Calculated properties

MoMnPt4Al2 (space group P4mm, #99) was studied in DFT (r2SCAN), where its density of states within about 0.4 eV of the Fermi level equals 0.567 states/eV per atom and its largest spin moment on one atom equals 3.924 μB. Within DFT-LDA, Pt2NiAl3 (space group P4/mmm, #123) is found to have a formation energy of -0.9 eV per atom. HgBe4S5 (space group I-4, #82) was studied in DFT (PBEsol), where its mean electron effective mass equals 0.63 electron masses. Within DFT-LDA, Ta2W3Co4 (space group P-3m1, #164) (remark: doubtful) is found to have a net magnetic moment of 0.0 μB per atom. C18H12F4 (space group P-1, #2) was studied in non-SCC DFTB+LJ (tight binding) (remark: doubtful), where its hole mass (harmonic mean over directions) equals 3.292 m_e. Pt2Pb5 (space group R-3m, #166) was studied in MACE-MPA-0 (machine-learned potential), where its elastic constant C44 equals 21.91 GPa, its Poisson's ratio (Hill average) equals 0.382, its longitudinal speed of sound in a polycrystal equals 2.363 km/s, its transverse speed of sound in a polycrystal equals 1.034 km/s and its elastic Debye temperature equals 114.5 K. Within DFT (PBEsol), Rb3K2AuSb2 (space group R-3m, #166) (remark: doubtful) is found to have a hole mass (harmonic mean over directions) of 0.858 m_e. Mn2SnAl (space group P4/mmm) was studied in HLE17, where its density of states within about 0.2 eV of the Fermi level equals 0.615 states/eV per atom, its mean Fermi velocity equals 3.836 10⁵ m/s, its spin polarisation near the Fermi level equals -58.42 % and its largest spin moment on one atom equals 3.352 μB. Ti2ZrRuN4 (space group P-6m2) was studied in r²SCAN+D3(BJ)-ATM, where its formation energy equals -1.0 eV per atom. Within PET-OMat-S (machine-learned potential), Sc2InSe (space group R-3m, #166) (+3% uniaxial strain along [11-20]) is found to have a volume of 23 Å³ per atom. Na3Mn2SbO6 (space group C2/m) was studied in DFT (PBEsol) (remark: doubtful: the gap is so narrow that the bands may be inverted), where its hole mass (harmonic mean over directions) equals 3.984 m_e. Mg2SnHg2Te5 (space group R3m, #160) was studied in DFT (r2SCAN), where its formation energy equals -0.5 eV per atom. InGa3P3Sb (space group P3m1) was studied in DFT (PBEsol), where its lattice constant a equals 4.032 Å, its lattice constant c equals 13.32 Å, its density equals 4.769 g/cm³ and its mean distance to the nearest neighbour equals 2.421 Å. Within hybrid DFT (HSE06), Y4Pd3Pt (space group P4/mmm) (remark: doubtful: it includes the strain energy of another functional's geometry) is found to have a formation energy of -1.1 eV per atom. Within DFT (PBEsol), Co2WSi2 (space group I4/mmm) is found to have a bulk modulus of 244 GPa. Within DFT (PBEsol), AuBi (space group P6_3/mmc, #194) is found to have a volume of 25 Å³ per atom.